Simulation summary

formula; system; theory; remark; result
wet-etch step in which aqueous H3O⁺ cleaves the Si-Si bond of the Si cluster model Si(SiH3)2F-SiH3 by acid hydrolysis; 3 further explicit waters, etchant at 1 mol/L, associative path; LC-ωPBE-D3(BJ)/SMD//B3LYP-D4; "this method missed its lab check; the change with temperature is unreliable; probably too high, as the hydronium must stay beside the bond"; "log10 of the Eyring rate per bond in s⁻¹ (80 °C, 1 mol/L of etchant) -15.1; log10 of the Eyring rate per bond in s⁻¹ (160 °C, 1 mol/L of etchant) -12.0"
Si–O bond cleavage in SiH3–OSiH3 (HSQ cluster model) by OH⁻ in aqueous solution; 3 further explicit waters, etchant at 1 mol/L, associative path; LC-ωPBE-D3(BJ)/SMD//B3LYP-D4; "this method missed its lab check; the change with temperature is unreliable"; log10 of the Eyring rate per bond in s⁻¹ (80 °C, 1 mol/L of etchant) 6.4
HF-induced splitting of the Si–N bond in a water-solvated silicon nitride cluster (SiF3-N(SiH3)2); no further explicit waters, etchant at 1 mol/L, associative path; LC-ωPBE-D3(BJ)/SMD//B3LYP-D4; "this method missed its lab check; the change with temperature is unreliable; ωB97M-V's Si-N barriers are far below those from measured etch rates"; log10 of the Eyring rate per bond in s⁻¹ (80 °C, 1 mol/L of etchant) -2.0
H3PO4 attack on an In(OH)F(H2O)-NHIn(OH)2(H2O) cluster representing InN with In–N bond rupture in aqueous medium; 3 further explicit waters, etchant at 1 mol/L, a path on which the metal first binds the new group; PBE0-D3(BJ)/SMD//B3LYP-D4; "this method missed its lab check; the change with temperature is unreliable; the metal has fewer neighbors than in many solids, so may react far more easily than its film; the metal may hold too few waters; ωB97M-V's barriers on metals are below measured ones; forms with a further bridge, which can be much lower, were left out"; "log10 of the Eyring rate per bond in s⁻¹ (80 °C, 1 mol/L of etchant) 1.6; log10 of the Eyring rate per bond in s⁻¹ (160 °C, 1 mol/L of etchant) 3.5"
H3O⁺-assisted acid hydrolysis of the Ge-Ge σ bond in GeH2(OH)-GeH3 in water (cluster model of germanium); 3 further explicit waters, etchant at 1 mol/L, direct path with no adduct; PBE0-D3(BJ)/SMD//B3LYP-D4; "this method missed its lab check; the change with temperature is unreliable; probably too high, as the hydronium must stay beside the bond; ωB97M-V's barriers for Ge and SiGe are far above those from measured etch rates"; "log10 of the Eyring rate per bond in s⁻¹ (80 °C, 1 mol/L of etchant) -14.9; log10 of the Eyring rate per bond in s⁻¹ (160 °C, 1 mol/L of etchant) -11.5"
aqueous H2O2/F⁻ oxidation of the Si-H bond, with Si(SiH3)(OH)2-H as a cluster model of silicon; 3 further explicit waters, etchant at 1 mol/L, its parts already together, multistep oxidation; r2SCAN-D4/SMD//B3LYP-D4; "this method missed its lab check; the change with temperature is unreliable"; log10 of the Eyring rate per bond in s⁻¹ (80 °C, 1 mol/L of preassociated etchant) -0.2
aqueous cleavage of the Si-Br bond of Si(SiH3)3-Br (a cluster model of silicon after a halogen's etch) by HO2⁻ (keeping its O-O bond); 3 further explicit waters, etchant at 1 mol/L, associative path; PBE0-D3(BJ)/SMD//B3LYP-D4; "this method missed its lab check; the change with temperature is unreliable; rough, as its top isn't a saddle"; log10 of the Eyring rate per bond in s⁻¹ (80 °C, 1 mol/L of etchant) 7.8
aqueous cleavage of the Si-C bond of Si(OH)2-CH2 in the ring Si(OH)2CH2(SiH2CH2) (a cluster model of SiC or SiCO) by water; 3 further explicit waters, in pure water, direct path with no adduct; DLPNO-CCSD(T)/CBS//B3LYP-D4 plus ωB97M-V/SMD solvation; "this method missed its lab check; the change with temperature is unreliable"; "log10 of the Eyring rate per bond in s⁻¹ (80 °C, in pure water) -8.0; log10 of the Eyring rate per bond in s⁻¹ (160 °C, in pure water) -5.9"
Si-C bond breaking by aqueous F⁻/NH4⁺ etchant in the Si(OH)2F-CH3 cluster model of low-k carbon-doped oxide; 3 further explicit waters, etchant at 1 mol/L, its parts already together, associative path; PBE0-D3(BJ)/SMD//B3LYP-D4; "this method missed its lab check; the change with temperature is unreliable"; log10 of the Eyring rate per bond in s⁻¹ (80 °C, 1 mol/L of preassociated etchant) -13.1
hydrolytic cleavage of the Si–O bond in aqueous SiH3-OH; 3 further explicit waters, in pure water, associative path; ωB97M-V/C-PCM//B3LYP-D4; "this method missed its lab check; the change with temperature is unreliable"; "log10 of the Eyring rate per bond in s⁻¹ (80 °C, in pure water) -3.4; log10 of the Eyring rate per bond in s⁻¹ (160 °C, in pure water) -1.8"
the aqueous cleavage of the Si-O bond of Si(OSiH3)F2-OSiH3 (a cluster model of SiO2) by HF2⁻; 1 further explicit water, etchant at 1 mol/L, associative path; r2SCAN-D4/SMD//B3LYP-D4; "this method missed its lab check; the change with temperature is unreliable; with so few waters the barrier may be far off"; log10 of the Eyring rate per bond in s⁻¹ (80 °C, 1 mol/L of etchant) 6.8
aqueous cleavage of the B-O bond of [B(OH)F2-OSiH3]⁻ (a cluster model of borosilicate glass) by HF with H3O⁺; 3 further explicit waters, etchant at 1 mol/L, its parts already together, dissociative path; ωB97M-V/C-PCM//B3LYP-D4; "this method missed its lab check; the change with temperature is unreliable"; log10 of the Eyring rate per bond in s⁻¹ (80 °C, 1 mol/L of preassociated etchant) 5.4
HF2⁻ attack on Si(OH)F2-OH in aqueous solution with Si–O bond cleavage; 3 further explicit waters, etchant at 1 mol/L, associative path; r2SCAN-D4/SMD//B3LYP-D4; "this method missed its lab check; the change with temperature is unreliable"; log10 of the Eyring rate per bond in s⁻¹ (80 °C, 1 mol/L of etchant) 9.1
aqueous cleavage of the Si-O bond of SiF-O at a corner of the cube Si8O12, whose other corners bear H (a cluster model of SiO2) by F⁻; 3 further explicit waters, etchant at 1 mol/L, associative path; LC-ωPBE-D3(BJ)/SMD//B3LYP-D4; "this method missed its lab check; the change with temperature is unreliable"; log10 of the Eyring rate per bond in s⁻¹ (80 °C, 1 mol/L of etchant) -0.5
aqueous cleavage of the Si-H bond of Si(CH3)3-H (a cluster model of hydrogen-rich SiC or SiCO) by F⁻; 3 further explicit waters, etchant at 1 mol/L, associative path; r2SCAN-D4/SMD//B3LYP-D4; "this method missed its lab check; the change with temperature is unreliable"; log10 of the Eyring rate per bond in s⁻¹ (80 °C, 1 mol/L of etchant) -3.7
Si-Cl bond cleavage in Si(SiH3)3-Cl (cluster model of halogen-etched Si) by aqueous OH⁻; no further explicit waters, etchant at 1 mol/L, direct path with no adduct; PBE0-D3(BJ)/SMD//B3LYP-D4; "this method missed its lab check; the change with temperature is unreliable; rough, as its top isn't a saddle; with so few waters the barrier may be far off"; log10 of the Eyring rate per bond in s⁻¹ (80 °C, 1 mol/L of etchant) 8.4